Relaxed structures from a DFT study of interstitial Na at the threading mixed (a+c) dislocation in AlN (P63mc)

They can include metastable forms and reference structures, such as a clean host or a free molecule. Learned potentials proposed many of the starting structures, and made any amorphous part.

The defect in the dipole's cell (Al336N336Na, charge +2, net moment 1 μB), relaxed in r2SCAN:
673
Lattice="18.421 -18.8895 1.8583 18.7425 18.8895 -2.6399 0 0 9.9566" pbc="T T T"
N 22.886 11.659 -1.527
N 16.602 11.887 -1.524
N 19.793 11.745 -1.43
Al 27.522 7.206 -1.297
Al 13.451 9.938 -1.25
N 21.591 14.384 -1.276
N 18.501 14.498 -1.262
Al 25.949 9.837 -1.214
Al 15.103 7.221 -1.056
Al 14.942 12.795 -1.095
Al 26.096 4.55 -0.982
Al 24.451 7.196 -1.037
Al 22.877 9.87 -0.981
Al 16.606 9.991 -1.005
Al 24.466 12.513 -0.992
Al 18.246 7.249 -0.917
Al 21.366 7.216 -0.911
Al 19.769 9.924 -0.907
N 20.412 17.14 -0.947
N 17.34 17.339 -0.906
Al 16.83 4.532 -0.83
Al 19.952 4.538 -0.788
Al 23.041 4.524 -0.836
Al 21.404 12.575 -0.816
Al 18.26 12.657 -0.816
Al 34.5 1.143 -0.693
Al 24.809 1.843 -0.689
Al 18.663 1.836 -0.603
Al 21.741 1.83 -0.625
Al 20.182 15.32 -0.558
Al 26.582 -0.827 -0.455
Al 29.567 -0.656 -0.531
Al 17.415 15.621 -0.381
Al 28.361 -3.496 -0.18
Al 19.006 18.128 -0.217
Al 9.439 0.462 -0.077
N 7.097 4.408 -0.025
N 31.975 4.691 -0.01
Al 6.558 0.782 0.062
Al 3.503 0.882 0.083
Al 30.167 -6.15 0.243
N 32.967 -4.132 0.157
Al 13.165 -3.674 0.26
N 8.824 7.07 0.252
N 10.368 9.839 0.346
Al 5.445 3.541 0.395
N 10.372 4.261 0.445
Al 8.626 3.431 0.588
N 29.129 4.563 0.601
N 11.964 7.105 0.589
N 27.491 7.205 0.588
N 8.72 -4.675 0.669
Al 7.191 6.195 0.677
N 13.523 9.945 0.665
N 25.916 9.858 0.673
N 7.174 -7.294 0.837
Al 11.761 -6.37 0.766
N 15.145 12.824 0.832
N 13.675 4.414 0.926
N 26.087 4.547 0.901
N 15.126 7.206 0.857
N 24.438 7.201 0.852
N 22.859 9.887 0.912
N 16.647 9.979 0.902
N 24.419 12.552 0.897
Al 10.274 -3.877 1.04
Al 10.361 6.111 0.993
N 18.263 7.239 0.988
N 21.371 7.213 0.986
N 19.775 9.928 0.992
Al 10.26 -9.026 1.065
N 32.774 -1.067 1.068
N 31.202 1.801 1.122
N 27.854 1.944 1.068
N 16.851 4.511 1.078
N 19.971 4.525 1.113
N 23.051 4.515 1.058
Al 29.064 6.363 1.075
Al 11.927 8.955 1.103
Al 27.488 8.982 1.127
N 21.377 12.61 1.081
N 18.288 12.676 1.088
N 5.835 -4.584 1.189
N 34.48 1.329 1.238
N 24.825 1.833 1.208
Al 30.688 3.761 1.154
Al 13.547 11.777 1.228
Al 8.744 -6.422 1.251
N 29.594 -0.546 1.324
N 12.494 1.612 1.311
N 15.595 1.772 1.292
N 18.685 1.817 1.299
N 21.765 1.816 1.274
N 20.075 15.351 1.334
N 26.623 -0.817 1.439
Al 13.557 6.258 1.365
Al 26.001 6.333 1.386
Al 15.077 9.026 1.391
Al 24.415 8.977 1.413
N 17.089 15.459 1.385
Al 32.832 -2.85 1.476
N 7.796 -1.973 1.51
N 20.498 -0.892 1.502
N 23.572 -0.893 1.466
Al 12.16 3.441 1.512
Al 27.648 3.732 1.483
Al 18.21 9.039 1.548
Al 16.681 11.77 1.52
N 28.365 -3.414 1.645
N 4.74 -1.831 1.62
N 11.302 -1.34 1.631
N 14.333 -0.989 1.632
N 17.417 -0.904 1.554
Al 16.714 6.327 1.56
Al 19.835 6.329 1.619
Al 22.932 6.311 1.562
Al 21.33 8.999 1.557
Al 22.915 11.649 1.56
Al 19.828 11.698 1.64
N 22.34 -14.378 1.727
N 19.211 -3.596 1.739
N 22.289 -3.608 1.684
N 25.367 -3.603 1.695
Al 34.413 -0.464 1.723
Al 15.319 3.592 1.688
Al 21.542 3.623 1.74
Al 24.614 3.637 1.658
Al 15.466 14.513 1.717
N 18.941 18.117 1.665
N 19.249 -14.298 1.788
N 24.025 -6.328 1.845
Al 7.4 -3.755 1.753
Al 31.306 -0.263 1.827
N 9.41 0.491 1.785
Al 26.391 0.987 1.85
Al 18.446 3.628 1.751
Al 21.587 14.359 1.824
N 20.951 -11.665 1.896
N 24.08 -11.74 1.913
N 22.539 -9.014 1.914
N 20.918 -6.3 1.857
N 16.152 -3.62 1.873
Al 20.258 0.92 1.948
Al 23.332 0.92 1.907
Al 29.359 1.271 1.858
Al 18.559 14.395 1.89
Al 18.836 -17.933 1.971
N 16.242 -14.171 2.014
N 17.883 -11.588 2.048
N 19.436 -8.962 1.983
N 25.671 -9.049 1.99
N 17.829 -6.287 1.98
N 27.164 -6.295 1.954
Al 4.434 -3.642 1.999
N 6.564 0.821 1.951
Al 14.119 0.842 1.996
N 3.516 0.916 1.983
Al 17.183 0.912 1.971
N 13.138 -3.755 2.125
Al 22.068 -1.793 2.14
Al 25.151 -1.777 2.114
Al 28.233 -1.66 2.072
Al 33.024 2.194 2.14
Al 20.424 17.102 2.141
N 16.348 -8.954 2.201
N 30.38 -6.402 2.172
N 14.767 -6.329 2.23
Al 18.993 -1.785 2.189
Al 11.172 0.525 2.167
Al 17.383 17.245 2.201
Al 20.765 -15.273 2.251
Al 23.86 -4.506 2.328
Al 15.929 -1.809 2.281
Al 9.479 -1.47 2.339
Al 6.363 -1.013 2.292
N 5.463 3.576 2.301
Al 17.734 -15.191 2.386
Al 22.486 -12.606 2.435
N 14.803 -11.58 2.406
Al 20.774 -4.491 2.351
Al 27.017 -4.425 2.365
Al 12.886 -1.964 2.404
Al 3.289 -0.902 2.362
Al 19.413 -12.538 2.511
Al 20.984 -9.88 2.524
Al 24.088 -9.934 2.523
N 13.269 -8.966 2.546
Al 19.394 -7.169 2.535
Al 22.477 -7.207 2.46
Al 25.598 -7.215 2.508
Al 17.718 -4.483 2.459
N 8.648 3.442 2.483
N 11.709 -6.344 2.643
Al 8.2 1.601 2.648
N 7.215 6.216 2.584
Al 27.21 -9.989 2.677
Al 17.921 -9.821 2.681
Al 16.339 -7.171 2.739
Al 28.714 -7.22 2.687
Al 14.705 -4.535 2.68
Na 30.397 -4.08 2.673
Al 2.062 1.848 2.698
Al 5.129 1.753 2.671
Al 16.402 -12.414 2.782
N 11.745 -11.6 2.829
N 10.14 -3.664 2.808
N 10.212 -9.006 2.945
N 10.415 6.114 2.914
Al 14.868 -14.718 3
Al 14.852 -9.808 2.989
N 30.588 3.699 2.955
Al 7.107 4.374 3.04
N 29.007 6.322 2.96
N 11.968 8.943 3.019
N 27.439 8.955 3.014
Al 13.292 -7.192 3.077
N 8.688 -6.37 3.13
Al 11.699 -4.551 3.143
N 13.585 11.748 3.127
Al 13.312 -12.418 3.243
N 32.587 -3.091 3.233
Al 32.04 4.745 3.179
N 13.588 6.243 3.276
N 25.956 6.299 3.276
Al 8.798 7.064 3.315
N 15.105 9.013 3.302
N 24.378 8.961 3.303
Al 11.792 -9.841 3.385
N 12.138 3.452 3.403
N 27.589 3.666 3.366
Al 10.349 9.856 3.411
N 16.718 11.739 3.437
Al 10.261 -7.25 3.515
Al 10.407 4.282 3.526
N 16.716 6.31 3.466
N 19.819 6.311 3.521
N 22.899 6.288 3.458
N 18.221 9.026 3.454
N 21.313 8.995 3.454
N 19.826 11.717 3.541
N 22.891 11.661 3.451
N 7.29 -3.667 3.619
N 34.397 -0.57 3.568
N 31.408 -0.3 3.639
N 15.3 3.571 3.594
N 21.506 3.593 3.641
N 24.571 3.595 3.554
Al 11.941 7.103 3.649
N 15.416 14.425 3.584
N 29.377 1.198 3.714
N 18.418 3.603 3.655
Al 29.158 4.579 3.71
Al 27.515 7.211 3.685
Al 13.493 9.901 3.728
N 21.567 14.389 3.715
Al 8.842 -4.63 3.79
N 20.221 0.886 3.848
N 23.296 0.882 3.808
N 26.374 0.933 3.752
Al 25.947 9.842 3.766
N 18.504 14.437 3.765
N 18.849 -17.851 3.881
Al 7.226 -7.273 3.933
N 4.35 -3.594 3.889
N 14.093 0.807 3.891
N 17.15 0.878 3.869
Al 15.112 7.198 3.928
Al 24.448 7.2 3.944
N 22.043 -1.826 4.04
N 25.152 -1.813 4.017
N 28.314 -1.733 3.992
N 11.15 0.553 4.041
N 33.045 2.127 4.006
Al 13.652 4.452 3.988
Al 26.091 4.56 4.002
Al 16.653 9.919 3.984
Al 22.879 9.871 3.998
Al 24.465 12.516 3.989
Al 15.146 12.6 3.961
N 20.405 17.121 4.037
N 18.957 -1.82 4.087
Al 32.784 -1.372 4.066
Al 23.041 4.523 4.144
Al 18.259 7.225 4.066
Al 21.371 7.209 4.069
Al 19.785 9.905 4.072
N 17.34 17.186 4.073
N 20.771 -15.237 4.151
N 20.749 -4.517 4.248
N 23.865 -4.529 4.231
N 15.889 -1.851 4.176
N 9.418 -1.366 4.236
N 6.298 -0.957 4.193
Al 31.217 1.58 4.184
Al 27.828 1.982 4.237
Al 16.833 4.523 4.15
Al 19.956 4.531 4.192
Al 18.296 12.602 4.171
Al 21.408 12.575 4.165
N 17.705 -15.116 4.279
N 22.488 -12.585 4.335
Al 5.853 -4.606 4.291
N 17.674 -4.516 4.35
N 27.063 -4.479 4.294
N 12.867 -2.02 4.282
N 3.225 -0.861 4.257
Al 24.808 1.842 4.294
N 19.391 -12.516 4.404
N 20.968 -9.876 4.422
N 24.093 -9.931 4.428
N 19.361 -7.186 4.429
N 22.465 -7.217 4.362
N 25.613 -7.23 4.418
Al 29.68 -0.556 4.392
Al 34.528 1.112 4.405
Al 12.498 1.679 4.383
Al 15.58 1.802 4.368
Al 18.666 1.832 4.377
Al 21.745 1.828 4.354
Al 20.099 15.306 4.432
Al 16.98 15.358 4.361
Al 23.57 -0.88 4.541
Al 26.665 -0.837 4.494
N 8.144 1.667 4.538
Al 17.407 -16.895 4.647
N 27.244 -9.985 4.59
N 17.882 -9.831 4.57
N 16.29 -7.19 4.625
N 28.793 -7.189 4.597
N 14.64 -4.576 4.563
Al 7.749 -2.044 4.612
Al 17.405 -0.88 4.632
Al 20.485 -0.876 4.578
N 5.083 1.797 4.568
N 2.013 1.875 4.595
N 14.735 -14.934 4.749
N 16.339 -12.446 4.665
Al 4.726 -1.863 4.704
Al 11.278 -1.213 4.727
Al 14.324 -0.944 4.708
Al 22.373 -14.398 4.805
Al 19.206 -3.576 4.819
Al 22.288 -3.591 4.758
Al 25.406 -3.584 4.751
Al 18.931 18.042 4.754
Al 19.304 -14.311 4.875
N 14.807 -9.823 4.869
Al 20.914 -6.284 4.936
Al 24.015 -6.309 4.92
Al 28.594 -3.511 4.885
Al 9.443 0.462 4.899
Al 20.971 -11.667 4.98
Al 24.078 -11.746 4.985
Al 22.537 -9.005 4.991
N 13.23 -7.226 4.96
Al 27.15 -6.28 5.009
N 11.607 -4.632 5.011
Al 16.155 -3.59 4.959
Al 6.566 0.783 5.042
N 7.098 4.406 4.952
N 31.984 4.725 5.028
N 13.276 -12.441 5.115
Al 19.449 -8.952 5.07
Al 25.652 -9.044 5.057
Al 17.838 -6.266 5.065
N 30.394 -4.375 5.066
Al 3.521 0.884 5.068
Al 33.489 3.733 5.114
Al 16.337 -14.196 5.227
Al 17.917 -11.592 5.156
Al 13.165 -3.673 5.239
N 8.82 7.062 5.228
N 11.744 -9.872 5.266
Al 16.379 -8.934 5.294
Al 14.789 -6.3 5.326
Al 30.337 -6.282 5.316
N 10.355 9.823 5.321
N 10.2 -7.284 5.395
Al 5.447 3.541 5.375
N 10.37 4.256 5.422
Al 14.856 -11.561 5.497
Al 32.149 -3.625 5.536
Al 13.311 -8.96 5.643
Al 8.627 3.428 5.566
N 29.124 4.541 5.596
N 11.959 7.091 5.565
N 27.494 7.199 5.569
N 13.502 9.908 5.644
Al 11.759 -6.364 5.745
N 8.716 -4.67 5.65
Al 7.187 6.192 5.655
N 25.917 9.856 5.652
N 7.173 -7.289 5.815
N 15.125 7.198 5.841
N 24.445 7.192 5.833
Al 11.799 -11.597 5.948
N 32.724 -1.67 5.891
N 13.676 4.41 5.905
N 26.111 4.517 5.89
N 22.859 9.886 5.892
N 16.647 9.959 5.898
N 24.414 12.552 5.877
N 15.079 12.66 5.87
Al 10.255 -9.017 6.046
Al 10.271 -3.871 6.023
N 31.14 1.85 6.024
N 23.059 4.51 6.038
Al 10.356 6.104 5.971
Al 29.069 6.345 6.041
N 18.267 7.235 5.972
N 21.374 7.212 5.966
N 19.774 9.928 5.975
N 27.932 1.857 6.126
Al 30.683 3.686 6.062
N 16.853 4.508 6.058
N 19.975 4.523 6.094
Al 11.91 8.935 6.08
Al 27.488 8.977 6.104
N 18.257 12.645 6.074
N 21.365 12.606 6.062
Al 8.742 -6.417 6.231
N 5.825 -4.581 6.171
N 24.845 1.816 6.19
Al 13.424 11.732 6.183
N 29.733 -0.792 6.302
N 34.48 1.047 6.272
N 12.493 1.61 6.29
N 15.595 1.771 6.271
N 18.688 1.816 6.278
N 21.772 1.814 6.253
Al 13.555 6.254 6.345
Al 15.113 14.507 6.334
N 20.006 15.341 6.327
N 16.832 15.365 6.278
N 23.581 -0.897 6.441
N 26.653 -0.867 6.392
Al 26.011 6.315 6.364
Al 15.064 9.023 6.371
Al 24.417 8.972 6.391
N 17.377 -16.906 6.537
N 7.792 -1.971 6.491
N 17.419 -0.905 6.532
N 20.501 -0.893 6.478
Al 12.159 3.439 6.491
Al 27.678 3.674 6.48
Al 16.713 6.325 6.54
Al 22.936 6.308 6.541
Al 18.207 9.039 6.532
Al 21.328 9 6.536
Al 22.907 11.65 6.539
Al 16.643 11.762 6.528
N 4.734 -1.831 6.602
N 11.3 -1.341 6.611
N 14.333 -0.99 6.61
Al 34.26 -0.796 6.633
Al 24.623 3.624 6.636
Al 19.837 6.328 6.599
Al 19.81 11.705 6.623
N 18.864 18.077 6.649
N 22.342 -14.377 6.706
Al 7.391 -3.752 6.735
N 19.214 -3.596 6.716
N 22.293 -3.608 6.658
N 25.383 -3.608 6.653
Al 29.56 1.059 6.746
Al 15.319 3.59 6.667
Al 18.447 3.627 6.73
Al 21.547 3.621 6.719
N 19.247 -14.297 6.766
N 20.916 -6.302 6.835
N 24.024 -6.329 6.824
N 28.461 -3.532 6.776
N 9.41 0.492 6.761
Al 26.418 0.948 6.819
Al 18.407 14.419 6.772
Al 21.545 14.362 6.786
N 20.945 -11.667 6.877
N 24.077 -11.743 6.891
N 22.536 -9.016 6.892
N 27.153 -6.324 6.918
N 16.153 -3.62 6.851
N 6.564 0.821 6.931
Al 17.184 0.911 6.949
Al 20.261 0.919 6.926
Al 23.34 0.915 6.885
Al 32.872 1.854 6.928
Al 18.878 -17.921 6.978
N 17.858 -11.608 7.041
N 25.664 -9.059 6.965
N 19.43 -8.968 6.964
N 17.829 -6.287 6.958
Al 4.411 -3.64 6.981
Al 31.238 -1.641 6.982
Al 14.119 0.841 6.975
N 3.515 0.909 6.964
N 33.444 3.645 7.044
N 16.217 -14.216 7.078
N 13.137 -3.756 7.104
Al 22.069 -1.793 7.115
Al 25.148 -1.786 7.088
Al 28.207 -1.702 7.075
Al 11.171 0.524 7.146
Al 17.28 17.148 7.114
Al 20.378 17.099 7.1
Al 20.768 -15.269 7.233
N 16.348 -8.952 7.18
N 30.281 -6.394 7.207
N 14.768 -6.329 7.209
Al 18.994 -1.785 7.166
Al 20.774 -4.492 7.328
Al 23.855 -4.507 7.3
Al 30.033 -4.535 7.3
Al 15.93 -1.81 7.259
Al 9.473 -1.463 7.316
Al 6.354 -1.012 7.272
Al 3.266 -0.91 7.339
N 5.46 3.573 7.28
Al 17.739 -15.202 7.394
Al 22.482 -12.607 7.414
N 14.799 -11.569 7.375
Al 22.472 -7.209 7.439
Al 17.718 -4.483 7.437
Al 26.935 -4.486 7.359
N 31.804 -3.701 7.407
Al 12.885 -1.965 7.383
Al 19.401 -12.542 7.494
Al 20.979 -9.883 7.504
Al 24.082 -9.94 7.501
N 13.27 -8.965 7.525
Al 19.39 -7.174 7.514
Al 25.584 -7.232 7.484
N 8.646 3.44 7.461
N 11.709 -6.345 7.622
Al 8.198 1.6 7.627
Al 5.123 1.75 7.649
N 7.211 6.211 7.562
Al 27.201 -10 7.654
Al 17.909 -9.837 7.662
Al 16.339 -7.171 7.718
Al 28.684 -7.245 7.689
Al 14.705 -4.536 7.659
Al 2.043 1.825 7.674
Al 16.352 -12.472 7.771
N 11.759 -11.605 7.825
N 10.139 -3.667 7.792
N 10.213 -9.008 7.926
N 10.411 6.113 7.894
N 29.016 6.307 7.928
Al 14.853 -9.813 7.965
N 30.591 3.619 7.979
Al 7.105 4.37 8.018
N 11.947 8.945 7.998
N 27.443 8.949 7.991
Al 13.292 -7.193 8.056
N 8.686 -6.372 8.109
Al 11.698 -4.553 8.123
Al 32.107 4.641 8.073
N 13.433 11.8 8.117
Al 13.34 -12.441 8.235
N 13.584 6.25 8.255
N 25.964 6.29 8.252
Al 8.792 7.06 8.294
N 24.378 8.958 8.281
N 15.074 9.052 8.279
Al 11.795 -9.846 8.364
N 12.138 3.454 8.381
N 27.609 3.641 8.354
N 16.708 6.325 8.443
N 22.897 6.29 8.436
N 21.301 9.006 8.433
N 18.187 9.071 8.436
Al 10.325 9.852 8.392
Al 10.26 -7.252 8.493
N 34.323 -0.678 8.523
N 24.573 3.593 8.529
Al 10.407 4.283 8.506
N 19.809 6.324 8.5
N 7.282 -3.667 8.6
N 29.479 1.051 8.642
N 15.299 3.575 8.572
N 18.415 3.608 8.633
N 21.504 3.597 8.619
Al 11.936 7.109 8.628
N 26.369 0.916 8.715
N 32.667 1.305 8.7
Al 29.155 4.588 8.684
Al 8.836 -4.631 8.767
N 31.152 -1.506 8.831
N 17.148 0.879 8.847
N 20.217 0.888 8.826
N 23.292 0.883 8.785
N 18.852 -17.917 8.875
Al 7.223 -7.275 8.911
N 4.326 -3.596 8.87
N 14.092 0.808 8.869
N 22.019 -1.827 9.016
N 25.096 -1.819 8.993
N 28.153 -1.718 8.96
N 11.148 0.555 9.02
Al 13.651 4.457 8.965
N 20.765 -15.254 9.132
N 18.947 -1.821 9.064
Al 27.865 1.927 9.135
Al 31.003 2.01 9.061
N 20.729 -4.522 9.225
N 23.812 -4.537 9.203
N 26.887 -4.524 9.243
Al 31.366 -3.362 9.168
N 15.885 -1.851 9.154
N 9.412 -1.363 9.212
N 6.286 -0.959 9.172
N 3.196 -0.866 9.237
Al 32.644 -0.553 9.223
N 17.709 -15.199 9.267
N 22.482 -12.593 9.313
N 22.448 -7.226 9.339
Al 5.838 -4.604 9.266
N 17.667 -4.52 9.328
N 12.864 -2.021 9.26
Al 15.579 1.804 9.346
N 19.381 -12.54 9.385
N 20.96 -9.887 9.4
N 24.082 -9.942 9.406
N 25.573 -7.252 9.394
N 19.352 -7.195 9.407
N 29.936 -4.445 9.351
Al 12.496 1.68 9.361
N 14.638 -4.579 9.541
Al 23.538 -0.879 9.523
N 8.139 1.667 9.517
N 5.071 1.795 9.547
Al 17.36 -17.001 9.587
N 16.315 -12.504 9.647
N 27.229 -9.998 9.568
N 17.872 -9.852 9.55
N 16.286 -7.2 9.605
N 28.702 -7.22 9.601
Al 7.742 -2.043 9.589
Al 17.4 -0.878 9.61
Al 20.472 -0.875 9.558
N 1.987 1.865 9.571
Al 22.26 -3.592 9.739
Al 4.707 -1.863 9.677
Al 11.274 -1.213 9.704
Al 14.321 -0.944 9.687
Al 22.366 -14.407 9.782
Al 19.195 -3.578 9.798
Al 25.327 -3.589 9.752
Al 19.286 -14.341 9.853
N 14.805 -9.848 9.852
N 13.231 -7.234 9.939
Al 20.903 -6.289 9.914
Al 23.992 -6.315 9.897
Al 16.151 -3.591 9.938
Al 24.072 -11.753 9.963
Al 20.962 -11.679 9.956
Al 25.639 -9.054 10.037
Al 19.44 -8.964 10.046
Al 22.528 -9.013 9.969
Al 17.833 -6.271 10.044
Al 27.083 -6.288 10
N 11.612 -4.638 9.989
Al 16.253 -14.308 10.081
N 13.296 -12.504 10.114
Al 17.896 -11.627 10.117
N 11.752 -9.889 10.246
Al 16.375 -8.947 10.271
Al 14.788 -6.303 10.305
N 10.203 -7.291 10.373
Al 14.86 -11.592 10.476
Al 13.313 -8.969 10.62
Al 11.811 -11.621 10.909
N 17.336 -16.902 11.482
